Simulation summary

Formula  Space group  System  Functional  Remark  Isotropic ⁶³Cu hyperfine coupling a [MHz]
alpha-Al2O3  No. 167  copper at an interstitial site adjacent to nitrogen at the oxygen position, charge +3, spin 3/2, about C1 symmetry, nucleus: Cu with 5 O at 1.91 to 1.98 Å, 1 N at 1.93 Å and 1 Al at 2.28 Å, part of the defect, 1.93 Å from the atom with the most spin  DD-PBE0 on HSE06 geometries  transition-metal guests' couplings missed their lab check; much of the isotropic part may be the PAW potential's error; the orbital term is left out, and may be large  -212